Calculated properties

SiPh(OMe)3 adsorbed on amorphous SiO2 with 4.1 F per nm², coverage 0.69 per nm², intact | HSE06-D3//r2SCAN+rVV10 (remark: not checked against measurements; one small patch, and a learned potential made the glass; the surface is metastable, as it has a lower form) | adsorption energy, defined as E(adsorbate/surface) − E(surface) − E(free adsorbate): -0.98 eV
atomic H adsorbed on Si(111), with one CH3 on each top Si atom, coverage 0.87 per nm² | RPBE-D3//r2SCAN+rVV10 (remark: not checked against measurements; the gap nearly closes, so it's sensitive to the cell and method; at best metastable, as a reacted form is lower in r2SCAN+rVV10; a bond of the surface opens) | adsorption energy, defined as E(adsorbate/surface) − E(surface) − E(free adsorbate): -0.40 eV | energy of adsorption from half an isolated H<sub>2</sub> molecule: 1.88 eV